{"compound": "Ba2YCu3O8", "space_group": "P4/mmm", "method": "PBE", "electronic DOS in a window of about ±0.4 eV centered on the Fermi energy [states/eV per atom]": 0.501}